PBE run on RuNiCu (#156), constrained to the CoNiCu lattice finished: mean nearest-neighbour distance = 2.478 angstrom, mean distance between the ruthenium site and the 12 closest atoms = 2.532 angstrom
rev-vdW-DF2 run on ZrSnS₄ (#164) finished: electron effective mass = 0.48 mₑ
HSE03 run on Ba₃Cd₂As₄ (#12) (remark: doubtful: the step to a band edge, which was taken from another method's bands, may not hold here) finished: calculated energy gap = 0.0 eV
r2SCAN run on CdZnSSe (#25), +2.25% biaxial strain in (100), no Poisson relaxation (remark: without LO-TO splitting) finished: maximum zone-center phonon frequency (no LO-TO splitting) = 253 cm⁻¹
PBEsol run on Mg₂CdZnO₄ (#12) finished: ρ = 5.741 g/cc, mean nearest-neighbour distance = 2.149 angstrom, unit cell dimension a = 10.72 angstrom, b = 6.205 angstrom, c-axis lattice parameter = 7.575 angstrom, conventional unit-cell parameter β = 90.16 deg
PBEsol run on SnSiGe2 (P-4m2) finished: volume = 25 Å³/atom
HSE06 run on La₂MnAlO₆ (#123), at 8 gigapascals finished: calculated energy gap = 0.0 eV
r2SCAN run on Ga₄TeSeS₂, atomically thin sheet finished: calculated energy gap = 1.9 eV
rigid-ion Morse (force field) run on cubic SrZrO3 (Pm-3m), at 4.5 GPa finished: Voigt–Reuss–Hill shear modulus = 106.9 GPa, VRH-averaged elastic modulus E = 273.3 GPa, second-order elastic constant C11 = 451.7 GPa, second-order elastic constant C12 = 81.90 GPa, second-order elastic constant C44 = 72.88 GPa, isotropic Poisson ratio (VRH) = 0.278; vs expt.: SrZrO3 (Pnma) at ambient pressure: Poisson's ratio = 0.25; SrZrO3 (perovskite, Pnma) at ambient pressure: Young's modulus = 170 GPa
r2SCAN run on Mo2F5 (C2/c) (remark: not the ground state) finished: largest single-site spin moment (m_max) = 2.119 μB
PBEsol run on Zr₂Se₃S, atomically thin sheet finished: mean nearest-neighbour distance = 2.622 angstrom, thickness d from the bottommost to the topmost atom = 3.203 angstrom, unit cell dimension a = 7.421 angstrom, mean distance between the zirconium site and the 6 closest atoms = 2.645 angstrom
PBEsol run on 10H-SiC (P3m1), -3.6% uniaxial strain along [0001], other dimensions held finished: calculated energy gap = 1.6 eV; vs expt.: unstrained SiC (hexagonal, P63mc): band gap = 3.0 eV (300 K)
PBE run on Ti₂HF (#115) finished: N(E) within ~0.2 eV of E_F = 0.538 states/eV per atom, ⟨v_F⟩ = 2.109 10⁵ m/s
r2SCAN run on La₂CdVO₆ (#14) finished: largest single-site spin moment (m_max) = 0.970 μB
r2SCAN run on Mg₂SSe (#156) finished: ρ = 2.724 g/cc, mean nearest-neighbour distance = 2.483 angstrom, unit cell dimension a = 4.104 angstrom, c-axis lattice parameter = 26.69 angstrom, mean distance between the magnesium site and the 4 closest atoms = 2.511 angstrom
HSE06@PBE run on WMoTe4, sheet finished: electron affinity (EA) = 3.3 eV